DFT results

1. 2H-tungsten diselenide, V$_\text{Se}$-Re$_\text{W}$ complex, 2H polytype, at the measured lattice, charge +1, atom: Se with 1 Re at 2.50 Å and 2 W at 2.52 to 2.53 Å, 2.5 Å from the defect: PBEsol ΔSCF on r2SCAN geometries (remark: such values missed their lab check, which had only other elements) Se 3d binding energy shift with respect to the pristine bulk 0.59 eV